Computed values

HSE06 predicts that La6BiSbS6 (space group Cm) has a theoretical band gap of 1.39 eV.

LDA gives Cs2Rb2HgSb2 (space group R-3m) ((0001) plane strained biaxially by +2%) a theoretical band gap of 0.51 eV.